Computed values

- orthorhombic Y2B3C2 (Cmmm), crystal structure from r2SCAN, cell edges a, c, b in order of increasing length: LAK + Boltzmann transport with a constant relaxation time (remark: the same calculation in r2SCAN missed its lab check on Hall coefficients for a constant mean free path; a component's sign depends on the scattering that is assumed) ordinary low-field Hall coefficient RH for B ∥ a at 295 K (negative for electrons) 0.371 ×10⁻¹⁰ m³/C, normal Hall coefficient at 295 K (low field along b, negative for n-type conduction) -0.708 ×10⁻¹⁰ m³/C, low-field ordinary RH (295 K, H ∥ c) 4.93 ×10⁻¹⁰ m³/C, ordinary RH at 295 K (low-field limit, directional average, negative if electron-like) 1.53 ×10⁻¹⁰ m³/C
- cubic tungsten mononitride (WN) (Pm-3m), hydrogen trapped by the tungsten vacancy: PBEsol on rescaled r2SCAN geometries (remark: not checked against measurements) log₁₀ cv for 50% H trapping at 100 °C (cv in vacancies per host atom) -8.3, log₁₀ cv for 50% H trapping at 400 °C (cv in vacancies per host atom) -5.3, log₁₀ cv for 50% H trapping at 800 °C (cv in vacancies per host atom) -3.8
- the gas-phase dissociative ionization e⁻ + GaHCl2 → GaCl2 + H⁺ + 2 e⁻: PBE0-D3(BJ)//ωB97X-D3(BJ) (remark: not checked against measurements) thermodynamic threshold (T = 0 K) 16.77 eV
- ZnInGaO4 (R3m), vacancy on O's site, ordered model, (1 Ga + 3 Zn)-coordinated O site, neutral, 1e20 defects/cm³, averaged over directions: HSE06 (partly with r2SCAN force constants) + T-matrix and Boltzmann transport (remark: the same calculation in r2SCAN missed its lab check; the real, disordered material conducts heat much less well; a lower structure may have been missed; this charge state may not be the stable one) lattice thermal conductivity (T = 300 K, boundary mean free path Λb = 20 nm) 4.97 W/(m·K), lattice thermal conductivity (T = 300 K, boundary mean free path Λb = 100 nm) 8.19 W/(m·K), lattice thermal conductivity (T = 300 K, boundary mean free path Λb = 1000 nm) 13.5 W/(m·K)
- 5-atom Zn nucleus on a Ru(0001) substrate, most stable structure that is 3D or stands on the surface: r2SCAN+rVV10 (remark: the program warned about an electronic state) shortest Zn-Zn internuclear distance in the cluster 2.46 Å, nearest-neighbor distance to a surface Ru atom 2.56 Å, overall charge state of the cluster from Bader charge analysis 0.66 e, Σm_Hirshfeld over the cluster atoms (spin only) 0.0 μ_B, cluster/support interaction energy with the isolated cluster kept at its adsorbed geometry (positive for attraction) 9.25 eV
- amorphous In-Zn oxide (In:Zn = 1:1): DD-RSH-CAM (Thomas-Fermi range) (remark: a learned potential made the glass; this method's gaps are too wide, to judge by measurements; larger cells give narrower gaps) calculated Eg (incl. band tails) 3.46 eV
- diamond-cubic Ge (Fd-3m), Pt on Ge's site, net spin 0 μB at charge 0 and 1 μB at charge -1: DD-r2SCAN (remark: the spin is unsure; such values missed their lab check) ΔE_rel at q = 0, initial geometry q = -1 0.15 eV, dimensionless Huang–Rhys coupling constant S for the defect relaxing in charge state 0 from its charge -1 geometry 18, effective vibrational quantum ħΩ at charge 0 along the generalized coordinate Q between charge states 0 and -1 9 meV, ΔE_rel at q = -1, initial geometry q = 0 0.07 eV, dimensionless Huang–Rhys coupling constant S for the defect relaxing in charge state -1 from its charge 0 geometry 10, effective vibrational quantum ħΩ at charge -1 along the generalized coordinate Q between charge states 0 and -1 7 meV
- hexagonal SrAg5 (P6/mmm), crystal structure from r2SCAN: LAK + Boltzmann transport with a constant mean free path (remark: the same calculation in r2SCAN missed its lab check) ordinary low-field Hall coefficient RH for B ∥ a at 295 K (negative for electrons) -1.18 ×10⁻¹⁰ m³/C, low-field ordinary RH (295 K, H ∥ c) -2.67 ×10⁻¹⁰ m³/C, ordinary RH at 295 K (low-field limit, directional average, negative if electron-like) -1.67 ×10⁻¹⁰ m³/C
- 4H-SiC (P63mc), interstitial Mg, 4H polytype, charge +2: HSE06 (remark: from a small supercell, whose images affect the defect strongly) Mg–Si distance (4th to 6th nearest Si atoms) 2.46 Å, bond-stretching force constant k between Mg and its 4th through 6th closest Si atoms 6.8 eV/Å²
- In-doped monoclinic Hf0.5Zr0.5O2 (P21/c) with In on 12.5% of cation sites and charge-compensating vacancies on 3.12% of O sites, cell and ions relaxed to zero stress, single Hf14Zr14In4O62 SQS cell: HSE06 on r2SCAN+rVV10 geometries (remark: not checked against measurements) calculated bandgap (counting any defect levels) 5.13 eV
- W (110), bare, reaction Hf(MeCp)2Me2 → HfC13H15* + H* + H* + CH3* (in which further bonds part too; Hf(MeCp)2Me2 = dimethylbis(methylcyclopentadienyl)hafnium), 1.13 nm² surface unit cell: r2SCAN+rVV10 (remark: this method missed its lab check on barriers; a higher saddle may lie on the way; crowded by its periodic images; other bonds change too) ΔE‡ relative to the separated reactants -2.59 eV
- the aqueous equilibrium [Cu(CH2N5)(H2O)] ⇌ [Cu(CH2N5)(OH)]⁻ + H⁺, ligand, in any protonation state: 5-aminotetrazolate: LC-ωPBE-D3(BJ)/SMD//B3LYP-D4 with no outer waters and a literature proton hydration energy (remark: the same calculation in ωB97M-V/SMD missed its lab check; the method's mean absolute error on like measurements is 4.1 log units) −log Ka at 25 °C 9.3
- Pca21-phase Hf0.5Zr0.5O2 doped with 12.5% La and 6.25% Si (cation-site basis) and containing 3.12% compensating O vacancies (O-site basis), at zero stress, single quasirandom Hf13Zr13La4Si2O62 supercell without domain walls, tensor axes: 1 long axis, 3 along P (P = 0 in fluorite): r²SCAN (remark: not checked against measurements; the polar phase is strongly distorted; functionals disagree widely) piezoelectric tensor component e33 0.39 C/m²
- a-Al2O3 with an OH site density of 7.2 sites/nm², reaction O-H* + RuCpEt(CO)2 → O-Ru(C5H5)(CO)2* + C2H6 (RuCpEt(CO)2 = dicarbonyl(cyclopentadienyl)(ethyl)ruthenium), 1.11 nm² surface unit cell: HSE06-D3(BJ)//r2SCAN+rVV10 (remark: r2SCAN+rVV10 missed its lab check on barriers; includes a surface proton's move; one patch of a glass that a learned potential made; the saddle may be that of another motion; the slab has a lower form) activation barrier relative to the adsorbed state 1.83 eV
- CH3CCCCH3* dissociation to CH3CCCCH2* + H* on the RhAl(110) surface exposing both Al and Rh: RPBE//rev-vdW-DF2 barrier height from the adsorbed reactant to the transition state 0.90 eV
- perovskite (CaTiO3)_8 cell with Sc occupying 1 and Nb occupying 1 of the Ti positions, most favorable arrangement found, cell and ions relaxed, space group P1, referred to pseudo-cubic axes a ≤ b ≤ c: LDA (remark: the same calculation in r2SCAN+rVV10 missed its lab check; the cell is polar, so this may be a frozen ferroelectric's response) soft-mode frequency along the a axis 60 cm⁻¹, ω_soft (E ∥ b) 70 cm⁻¹, frequency of the c-polarised soft phonon 60 cm⁻¹, Δε_soft/ε_ion along a 0.13, soft-mode dielectric strength normalised to the sum over all polar phonons (E ∥ b) 0.24, soft-mode fraction of the ionic dielectric constant along c 0.33
- clean (001) surface of C54-type TiSi2, reaction MoO2Cl2 → MoO2Cl* + Cl* at a full inhibitor layer of 3-hexyne (bound by hexyne → C6H9* + H*; 2.6 per nm²), less one molecule per cell,, 1.57 nm² surface unit cell: r2SCAN+rVV10 (remark: the slab has a lower form) Bader atomic charge of the Ti atom taking part in the reaction, at the transition state 1.39 e, Bader atomic charge of the Si atom taking part in the reaction, at the transition state -0.58 e, Bader atomic charge of the Mo atom taking part in the reaction, at the transition state 1.86 e, Bader atomic charge of the Cl atom taking part in the reaction, at the transition state -0.63 e
- SiF2 adsorbed on Ni/Si-terminated NiSi(111): r2SCAN+rVV10//rev-vdW-DF2 (remark: the same calculation in rev-vdW-DF2 missed its lab check; some starts fell apart, so it may be short-lived) energy of adsorption (negative = exothermic) -2.56 eV, E_f [HF(g)/SiH4(g)/H2(g) reference] -3.41 eV
- MoHOF3 + H → MoOF3 + H2 reaction with all species adsorbed on Mo(110): r2SCAN+rVV10//rev-vdW-DF2 (remark: this method puts whole depositions too far uphill) reaction energy with each species adsorbed separately 0.45 eV
- Si-N cleavage reaction in silicon nitride wet etching by aqueous HF2⁻ (model cluster Si(NH2)2F-NHSiH3), 1 further explicit water, etchant at 1 mol/L, associative path: ωB97M-V/SMD//B3LYP-D4 (remark: this method missed its lab check; with so few waters the separated reactants lie too high, so the etchant seems too reactive) free energy ΔG of the fourth reaction intermediate referenced to infinitely separated reactants (adduct, 25 °C) 22.7 kJ mol⁻¹, ΔG (separated reactants → TS5, H transfer, T = 25 °C) 29.4 kJ mol⁻¹, Gibbs free energy at 25 °C of adduct intermediate Int5 referenced to the infinitely separated reactants 23.3 kJ mol⁻¹, G(product complex) − G(separated reactants) at 25 °C -35.5 kJ mol⁻¹
- Zr monovacancy on the Si termination of CrB-type ZrSi(010), most stable termination, unreconstructed: PBEsol (remark: the same calculation in r2SCAN missed its lab check on pure metals' adatoms) Em∥, migration barrier in the [001] direction 2.58 eV, effective diffusion barrier along [001], formation energy plus migration barrier, stoichiometric crystal at 300 °C 4.72 eV, diffusion barrier along [001] measured from the lowest-energy metastable state on the pathway 1.77 eV, migration barrier perpendicular to [001] 2.74 eV, E_f + Em, diffusion ⊥ [001], stoichiometric, 300 °C 4.87 eV, migration barrier across [001] relative to the lowest metastable state on the path 1.85 eV
- W in place of one Ti atom 4.2 Å below the TiN(100) surface: r2SCAN+rVV10 on rescaled rev-vdW-DF2 geometries (remark: the same calculation in rev-vdW-DF2 missed its lab check on pure metals) substitution energy of W for Ti relative to bulk W and bulk Ti 3.94 eV
- gas-phase reaction Hf(N(CH3)2)4 → Hf(CH3NCH2)(N(CH3)2)2 + HN(CH3)2: r2SCAN+rVV10//PBE0-D3(BJ) (remark: not checked against measurements) ΔH_298K of reaction 255.2 kJ mol⁻¹
- α-cristobalite SiO2(101) surface with 4.9 single silanols/nm², etch step (*O)3Si(OH) + H2O(g) → (*O)2Si(OH)2 + *OH (H2O breaking the Si-O back bond, with a neighbouring group of the surface as the proton's relay), 1.63 nm² supercell: r2SCAN+rVV10 equilibrium length of the product's new Si-O bond 1.66 Å, length of the new O-H bond in the product (shorter of two) 0.97 Å, length of the new O-H bond in the product (longer of two) 0.97 Å
- hydroxylated monoclinic HfO2 (-111) slab, 2.3 terminal OH and 2.3 bridging OH per nm², 1.5 OH per nm² replaced by F, surface unit cell of 1.31 nm²: r2SCAN+rVV10 (remark: from a provisional projection) ⟨ICOHP⟩ of intact Hf–O back bonds, before modification, surface Hf sites taking up 1 added F -4.13 eV, mean ICOHP of the intact Hf–O back bonds after modification, for surface Hf bonded to 1 added F -4.14 eV
- amorphous phase of In-Ga-Zn-O with 1:2:1 cation stoichiometry, O atom (bonded to 1 In and 2 Ga at 1.86 to 2.19 Å), pristine structure from quench run 1: r2SCAN with semicore states (remark: such values missed their lab check; a learned potential made the glass) oxygen-17 quadrupolar coupling C_Q 4.79 MHz
- Ni2ZrAl (Fm-3m): LAK (remark: not checked against measurements; the lattice has imaginary phonons at 295 K in one or more functionals) ρ₀λ product (constant mean free path approximation) 9.73 ×10⁻¹⁶ Ω m²
- GaP (F-43m), Ca on Ga's site at the coherent twin boundary on (111), a rotation twin, charge -1, relative to its site in the bulk on the polar fault's lower-energy side: PBEsol on rescaled r2SCAN geometries (VASP) (remark: not checked against measurements; uncertain by about 0.005 eV from the potential step across the fault) segregation energy E_seg (negative if favourable) in locally hexagonal stacking, 1.2 Å from the fault centre on the anion-face side -0.052 eV, site energy at 2.0 Å from the fault center toward the cation face (cubic stacking) -0.104 eV
- amorphous gallium zinc oxide (Ga:Zn = 1:2 in atomic ratio) with interstitial hydrogen, simulation cell of 156 atoms, sample ID 6, Fermi level at the conduction band bottom, energies vs. ½H2: r²SCAN (remark: a learned potential made the glass; not checked against measurements) defect formation energy at the lowest-energy site, q = +1 -0.77 eV, minimum formation energy across sites in the -1 charge state, excluding non-hydride configurations at -1 0.04 eV
- amorphous phase of In-Ga-Zn-O with 10:1:1 cation stoichiometry, O atom (bonded to 4 In; 2.58 Å from the defect) at interstitial H (charge -1; as a hydroxyl; nearest metals Zn at 2.5 Å, In at 2.6 Å, In at 2.6 Å, In at 3.0 Å and In at 3.3 Å): HSE06 on r2SCAN geometries (remark: such values missed their lab check; a learned potential made the glass; it may ionize in a larger cell; metals trap two of the electrons, and in HSE06 such forms are almost never as stable as charge +1) oxygen-17 quadrupolar coupling C_Q 1.66 MHz
- cubic platinum dialuminide (PtAl2) (Fm-3m), oxygen trapped by the aluminum vacancy, O adjacent to 3 Al, after one lattice Pt hops into the Al vacancy, counting the cost of creating the vacancy, O2 gas as O source, pure Al as sink for the removed atom: PBEsol on rescaled r2SCAN geometries (remark: not checked against measurements) heat of solution without zero-point correction -0.21 eV, E_sol incl. r2SCAN ZPE -0.18 eV
- gaseous sulfur hexafluoride (SF6), F atom (bonded to S; one of 6 alike), gas phase, single molecule: r2SCAN+rVV10 d(F–S) 1.57 Å